First-principles data

With MS-B86bl, we obtain for neutral antisite Sb on the P sublattice in Ga2In2PSb3 in Amm2 (32-atom cell, chemical potentials of the pure elements) (remark: doubtful: it includes the strain energy of another functional's geometry) a defect formation energy of -0.01 eV.

Calculations on a neutral vanadium-site vacancy (site 1 of 3) in MoSe8V3 in Pm (24-atom cell, chemical potentials of the pure elements) with rVV10 yield a defect formation energy of 3.37 eV.

Calculations on a neutral Pt-site vacancy in Ge2Pd3Pt3Si in P3 (27-atom cell, chemical potentials of the pure elements) with r²SCAN (remark: doubtful: it includes the strain energy of another functional's geometry) yield a defect formation energy of 0.97 eV.

With HSE, we obtain for a neutral Al vacancy (next to 1 As and 3 Sb) in Ga2AlAsSb2 in Pm (24-atom cell, from the pure elements) (remark: doubtful: it includes the strain energy of another functional's geometry) a defect formation energy of 3.10 eV.

Calculations on a neutral Se-site vacancy in S3SeSnSr2 in Ama2 (28-atom cell, chemical potentials of the pure elements) with GGA-PBEsol yield a defect formation energy of 1.43 eV.

Calculations on a neutral C interstitial in Na in Im-3m (32-atom cell, chemical potentials of the pure elements) with HSE (remark: doubtful: it includes the strain energy of another functional's geometry) yield a defect formation energy of 4.23 eV.

Calculations on a neutral O-site vacancy (site 6 of 6) in CdO2Sn in Pm (24-atom cell, chemical potentials of the pure elements) with HSE (remark: doubtful: it includes the strain energy of another functional's geometry) yield a defect formation energy of 2.83 eV.

With HSE, we obtain for a neutral As self-interstitial in AsGaInSb in Pmm2 (24-atom cell, chemical potentials of the pure elements) (remark: doubtful: it includes the strain energy of another functional's geometry) a defect formation energy of 2.74 eV.

With LDA, we obtain for a neutral C vacancy in HfZrC in P3m1 (27-atom cell, from the pure elements) (remark: doubtful: it includes the strain energy of another functional's geometry) a defect formation energy of 2.93 eV.

With r2SCAN+D3(BJ), we obtain for neutral antisite vanadium on the W sublattice in NbO10VW2 in P4mm (28-atom cell, chemical potentials of the pure elements) (remark: doubtful: it includes the strain energy of another functional's geometry) a defect formation energy of -1.54 eV.

With optB88-vdW, we obtain for a neutral Ge-site vacancy (site 11 of 15) in ordered Ge0.9375Si0.0625 in P1 (32-atom host supercell, Ge-rich regime) (remark: doubtful: it includes the strain energy of another functional's geometry) a defect formation energy of 1.70 eV.

Calculations on neutral antisite Sc on the Mg sublattice in AlMgRu4Sc2 in P4/mmm (32-atom cell, chemical potentials of the pure elements) with optB88-vdW (remark: doubtful: it includes the strain energy of another functional's geometry) yield a defect formation energy of -1.48 eV.

Calculations on neutral antisite Si on the Ge sublattice (site 3 of 3) in ordered Ge0.75Si0.25 in Pmc21 (32-atom host supercell, Ge-rich regime) with rSCAN (remark: doubtful: it includes the strain energy of another functional's geometry) yield a defect formation energy of -0.12 eV.

With WC, we obtain for a neutral Te-site vacancy (3-fold site) in Al2Te3 in I41md (40-atom host supercell, Te-rich regime) (remark: doubtful: it includes the strain energy of another functional's geometry) a defect formation energy of 2.58 eV.

Calculations on a neutral Pd-on-Pt antisite in Ba4PtPd2 in I-42d (28-atom cell, from the pure elements) with r²SCAN yield a defect formation energy of 0.68 eV.

With HSE, we obtain for a neutral Ca-site vacancy in CaLaRuY2 in P4/mmm (30-atom cell, chemical potentials of the pure elements) (remark: doubtful: it includes the strain energy of another functional's geometry) a defect formation energy of 1.10 eV.

With GGA-PBEsol, we obtain for a neutral Nb-site vacancy (next to 5 Al, 7 Co and 4 Nb) in AlCoNb in Amm2 (36-atom cell, chemical potentials of the pure elements) a defect formation energy of 3.02 eV.

With r2SCAN+D4+SOC, we obtain for a neutral Te vacancy (site 1 of 2) in In3GaTe2Se2 in R3m (32-atom cell, from the pure elements) (remark: doubtful: it includes the strain energy of another functional's geometry) a defect formation energy of 1.94 eV.

With r²SCAN, we obtain for neutral antisite Nb on the Al sublattice in AlNb2V3 in R-3m (24-atom cell, chemical potentials of the pure elements) a defect formation energy of 1.16 eV.

With r²SCAN, we obtain for neutral antisite Al on the Ge sublattice in Al4Ge2RhY in R-3m (32-atom cell, chemical potentials of the pure elements) a defect formation energy of 1.49 eV.

Calculations on a neutral O self-interstitial in La2LuO6Y in R3 (30-atom cell, chemical potentials of the pure elements) with GGA-PBEsol yield a defect formation energy of 0.32 eV.

With PET-OMat-S (machine-learned potential), we obtain for neutral antisite Al on the P sublattice (site 4 of 4) in AlAs2In5P4 in Pm (24-atom cell, chemical potentials of the pure elements) a defect formation energy of 2.59 eV.

With MACE-MPA-0 (machine-learned potential), we obtain for a neutral Ta-site vacancy (site 3 of 3) in MoS7SeTa3 in R3m (36-atom cell, chemical potentials of the pure elements) (remark: doubtful: it includes the strain energy of another functional's geometry) a defect formation energy of 5.15 eV.

Calculations on a neutral Ti-site vacancy (14-fold site) in Ti6V7 in R-3m (52-atom host supercell, V-rich regime) with r2SCAN+D3(BJ) yield a defect formation energy of 2.39 eV.

With TM, we obtain for a neutral La-site vacancy (next to 4 Pd and 8 Si) in La2PdSi3 in Fmmm (24-atom cell, chemical potentials of the pure elements) (remark: doubtful: it includes the strain energy of another functional's geometry) a defect formation energy of 4.75 eV.

Calculations on a neutral B interstitial in CuHfInPt in F-43m (32-atom cell, chemical potentials of the pure elements) with BEEF-vdW (remark: doubtful: it includes the strain energy of another functional's geometry) yield a defect formation energy of 2.33 eV.

Calculations on a neutral Zn vacancy (9-fold site) in Ni2Zn3Sn2 in P63/mmc (42-atom cell, from the pure elements) with r²SCAN yield a defect formation energy of 1.09 eV.

With SOGGA, we obtain for neutral antisite Ni on the Ga sublattice (11-fold site) in Ga8MgNi6 in R-3 (30-atom cell, chemical potentials of the pure elements) (remark: doubtful: it includes the strain energy of another functional's geometry) a defect formation energy of 1.31 eV.

With SevenNet-l3i5 (machine-learned potential), we obtain for a neutral Ni vacancy in SrNi2Si2N in I4/mmm (30-atom cell, from the pure elements) a defect formation energy of 1.31 eV.

Calculations on a neutral Pt vacancy in Sr3Pt4Zn4 in I-42m (33-atom cell, from the pure elements) with r²SCAN yield a defect formation energy of 1.46 eV.

With GGA-PBEsol, we obtain for a neutral N-site vacancy (site 1 of 3) in CaN4Sr2W in Pmn21 (32-atom cell, chemical potentials of the pure elements) a defect formation energy of 3.21 eV.

Calculations on a neutral Ba-site vacancy (next to 12 Ag and 6 Au) in Ag5Au5Ba2 in Pmmm (24-atom cell, chemical potentials of the pure elements) with HSE (remark: doubtful: it includes the strain energy of another functional's geometry) yield a defect formation energy of 2.72 eV.